Simulation summary

crystal	symmetry	system	theory	remark	result
Pt2Pd2Ni5	#12	(001)-oriented surface, slab thickness = 11.0 Å	optPBE-vdW	-	net moment 0.56 μB/atom
Ru6GaGe	#187	-	HSE06	doubtful: the cell and its end members may not have kept one structure	energy of mixing from Ru3Ge and Ru3Ga in the P63/mmc structure -1.758 meV/atom